Simulation summary

## Hf3Zr3C4N2 (P-3m1)
HSE06 results
DOS near E<sub>F</sub> (about ±0.4 eV): 0.152 states/eV per atom

## ScMnGe (Pnma)
HSE06 results
remark: not the ground state
DOS near E<sub>F</sub> (about ±0.4 eV): 0.364 states/eV per atom
spin polarization ratio near the Fermi energy: -67.12 %
largest single-site spin moment (m<sub>max</sub>): 4.189 μB

## MnFePdNi (Cm)
PBEsol results
DOS near E<sub>F</sub> (about ±0.4 eV): 1.380 states/eV per atom
largest single-site spin moment (m<sub>max</sub>): 2.116 μB

## ZrSnPt<sub>3</sub>Se<sub>10</sub> (P3m1)
HSE06+D3(BJ) results
DOS near E<sub>F</sub> (about ±0.4 eV): 0.091 states/eV per atom